## amorphous SiO₂ with 4.1 OH/nm², reaction O-H* + Ru(EtCp)2 → O-Ru(EtCp)* + EtCpH (Ru(EtCp)2 = bis(ethylcyclopentadienyl)ruthenium) at a full inhibitor layer of 1,3-dimethylimidazol-2-ylidene (bound by IMe + H* → C5H9N2*; 0.7 per nm²), lateral cell area 1.45 nm², under 10 Pa of gas
transition-state theory on optB88-vdW//r2SCAN+rVV10 results
remark: not checked against measurements; one patch of a glass that a learned potential made; the slab has a lower form; with estimated vibrations
log10 of the rate constant of desorption of the gaseous product in s⁻¹ (250 °C): 3.7